Computed values

When tetragonal KO2 in I4/mmm is calculated with B3LYP, the O spin moment is 0.31 Bohr magnetons.